First-principles data

Formula	Space group	Case	Theory	Result
cadmium germanium nitride	#160	-	DFT (PBE)	a-axis lattice constant 3.349 Å; unit-cell edge length c 17.41 Å
platinum nickel germanide (PtNiGe2)	#26	-	DFT (PBE)	a-axis lattice constant 3.606 Å; unit-cell parameter b 6.067 Å; unit-cell edge length c 5.583 Å; volumetric mass density 10.85 g/cm3; mean nearest-neighbour distance 2.424 Å; shortest interatomic distance 2.409 Å
Cd2ZnS2Se	#44	indium at the cadmium position (next to 4 S), 25% In	DFT (PBE)	a-axis lattice constant 4.160 Å; unit-cell parameter b 4.177 Å; unit-cell edge length c 17.94 Å; mean distance between the dopant and its 4 nearest neighbours 2.633 Å; change in average atomic volume 3.156 %
FeCoSi4	R-3m	Ga substituting for Fe, 1 in 4	DFT (PBE)	a-axis lattice constant 3.839 Å; unit-cell edge length c 18.78 Å; change in average atomic volume 3.097 %